According to r²SCAN+SOC, Ta2Al (I4_1/amd, #141) has a mean density of states in a window of roughly ±0.4 eV centred on E_F of 0.477 states/eV per atom.
According to HISS, Sc4ZrCu5 (110) (P4/mmm, #123) (9.0 Å film) has a mean density of states in a window of roughly ±0.2 eV centred on E_F of 0.709 states/eV per atom.
At the r²SCAN+rVV10+SOC level, Pb5CdS6 (10-10) (P-3m1, #164) (10.7 Å film) (remark: doubtful: it includes the strain energy of another functional's geometry) shows a specific surface energy of 0.55 J m⁻².
At the r2SCAN meta-GGA level, lithium at the silicon position in Mn5Si3-type Zr5Si3 (P6_3/mcm, #193) (1 in 12) shows a substitutional energy of 3.52 eV.
At the HSEsol level, AgCuIn2Se4 (100) (I-42m, #121) (5.9 Å film) (remark: doubtful: it includes the strain energy of another functional's geometry) shows a specific surface energy of 0.83 J m⁻².
According to HSEsol, a neutral Cu vacancy (5-fold site) in LaCu3Ga4 (P4/mmm) (32-atom cell) has a mean density of states in a window of roughly ±0.4 eV centred on E_F of 0.362 states/eV per atom.
At the SevenNet-0+D3(BJ) (machine-learned potential) level, a neutral Se vacancy (site 10 of 10) in Hf2Zr2TiSe10 (P3m1) (45-atom cell, from the pure elements) shows a formation enthalpy of 3.18 eV.
At the r²SCAN+rVV10 level, NbFeGe (001) (Pnma, #62) (10.5 Å film) shows a mean density of states in a window of roughly ±0.2 eV centred on E_F of 0.598 states/eV per atom, a near-E_F spin polarization of -11.94 % and a maximum site-projected spin moment of 2.880 Bohr magnetons.
At the GGA-PBEsol level, Rh5In6 (001) (Immm, #71) (13.6 Å film) shows a specific surface energy of 1.21 J m⁻².
At the GGA-PBEsol level, the (001) surface of Hf2CrN3 (I4/mmm) (13.1 Å film) shows a net magnetization of 0.42 μ_B/atom.
According to r2SCAN meta-GGA, neutral argon in an interstitial position in Sr2CaCu2 (P4/mbm, #127) (30-atom cell) has a mean density of states in a window of roughly ±0.4 eV centred on E_F of 0.663 states/eV per atom.
According to optB88-vdW, a neutral Sr vacancy (site 1 of 4) in Sr4Ti4O11 (Pmm2) (38-atom cell, from the pure elements) (remark: doubtful: it includes the strain energy of another functional's geometry) has a formation enthalpy of 3.90 eV.
According to PET-OMAD-S (machine-learned potential), neutral antisite palladium on the zinc sublattice in Sc4Ir2PdZn (R-3m, #166) (32-atom cell, from the pure elements) has a formation enthalpy of -0.91 eV.
At the r2SCAN meta-GGA level, zirconium at the tantalum position (next to 8 Ta) in Ta7Mo5 (Cmmm, #65) (1 in 14) shows a mean density of states in a window of roughly ±0.4 eV centred on E_F of 0.837 states/eV per atom.
According to GGA-PBEsol, Mg2ZnS2Se (Cmc2_1, #36) has a unit-cell edge length a of 11.95 angstrom, a lattice parameter b of 6.953 angstrom, a c-axis lattice parameter of 6.508 angstrom, a density of 3.159 g/cm3, an average nearest-neighbor distance ⟨d_NN⟩ of 2.388 angstrom and an avg. distance from Se to its 4 NNs of 2.504 angstrom.
At the GGA-PBEsol level, Rb5RaK4Cu2Sb4 (Cm, #8) (middle pair) (remark: doubtful: the moment doesn't fit the electron count, so bands are partly filled on this k-mesh) shows a calculated largest gap near E_F of 0.665 eV and a calculated energy gap between occupied and unoccupied states of 0.000 eV.
According to MACE-MPA-0 (machine-learned potential), a neutral arsenic-site vacancy (site 3 of 5) in In2Ga5P2As5 (Imm2, #44) (28-atom cell, from the pure elements) has a formation enthalpy of 2.33 eV.
According to r2SCAN meta-GGA, a slab cut parallel to the (100) plane of YPd2Ga (about 7 Å thick, with Si for the outermost Ga) (remark: doubtful: the average over energy may be far from the value at the Fermi level itself, and can even change the other way) has a mean density of states in a window of roughly ±0.2 eV centred on E_F of 0.640 states/eV per atom.
According to HSE06 hybrid DFT, Cs2SrZn2Se4 (010) (C2/m, #12) (6.3 Å film) has a specific surface energy of 0.46 J m⁻².
According to r2SCAN meta-GGA, BaSr2CaSb2O (100) (I4mm, #107) (7.4 Å film) has a WF of 3.04 eV.
At the r2SCAN meta-GGA level, YSb15 (R3m, #160) shows a unit-cell edge length a of 8.698 angstrom and a c-axis lattice parameter of 22.81 angstrom.
According to r2SCAN meta-GGA, Pd5AgP (P4/mmm, #123) has a mean density of states in a window of roughly ±0.4 eV centred on E_F of 0.471 states/eV per atom.
At the r2SCAN meta-GGA level, neutral antisite arsenic on the chlorine sublattice in Ca3AsClBr2 (P4/mmm, #123) (28-atom cell, from the pure elements) shows a formation enthalpy of 4.76 eV.
According to PBEsol+DMFT, VCu5Al2 (Pmmm, #47) has a largest persistent d-electron local moment in the paramagnet of 1.516 Bohr magnetons and a maximum equal-time d-shell moment of 2.402 Bohr magnetons.
At the PET-OMat-S (machine-learned potential) level, BaAgVTe3 (P21/m) shows a compression modulus of 35 GPa.
According to r2SCAN meta-GGA, Rb2CdO2 (001) (Pbcn, #60) (6.3 Å film) has an average nearest-neighbor distance ⟨d_NN⟩ of 2.411 angstrom, a film thickness measured between the outermost atomic centers of 5.220 angstrom and a shortest interatomic distance of 2.155 angstrom.
According to r2SCAN meta-GGA, Sc substituting for Hf (6-fold site) in Hf2Ir (Fd-3m) (1 in 16) has a mean density of states in a window of roughly ±0.4 eV centred on E_F of 0.814 states/eV per atom.
At the r2SCAN meta-GGA level, Co2AlSi (110) (P4/mmm, #123) (7.6 Å film) shows a WF of 5.00 eV.
At the HISS level, PbCdZn2Se4 (100) (I-4, #82) (12.2 Å film) (remark: doubtful: the cells may differ in a second way, such as a distortion that only some of them made, so their differences needn't come from the stated change) shows a calculated smallest valence-to-conduction band gap at the same k-point of 1.814 eV.
According to r²SCAN+rVV10, CrZrTaC3 (010) (Imm2, #44) (6.7 Å film) has a specific surface energy of 1.92 J m⁻².
At the PET-OMAD-S (machine-learned potential) level, titanium at the zirconium position in ordered Hf0.5Zr0.5As0.5P0.5 (P6_3mc, #186) (1 in 8) shows a substitutional energy of 0.61 eV.
According to GGA-PBEsol, ordered Hf0.5Ti0.5Si2 (110) (F222, #22) (8.4 Å film) has a specific surface energy of 2.39 J m⁻².